## L12 Al3Li, (111)-oriented surface, 9.3 Å thick film
PBEsol results
computed band gap: 0.00 eV

## PbCdSeTe (space group P3m1), (11-20)-oriented surface, 11.6 Å thick film
HSEsol results
computed band gap: 1.70 eV

## nickel monosilicide, slab model of the (001) surface, ≈14-Å-thick layer
PBEsol results
computed band gap: 0.00 eV

## AlSrGe, slab model of the (11-20) surface, slab thickness of about 11 Å, indexed in the ordered cell, Al atoms nearest the surface replaced with Cu
PBEsol results
computed band gap: 0.00 eV

## WC-type MoN (space group P-6m2), (11-20) surface, 4.3 Å film
LDA results
computed band gap: 0.00 eV
measured: bulk MoN (phase not stated): band gap 0 eV (a metal, no gap)

## AlGaSbAs (space group Pm)
HSE06@PBE results
computed band gap: 0.81 eV

## TiZrHf2S8 (space group P2/m), atomically thin sheet, 3 layers thick
HSE06 results
computed band gap: 1.51 eV

## Zr3Si3N8 (space group R3)
HSE06@PBE results
computed band gap: 3.86 eV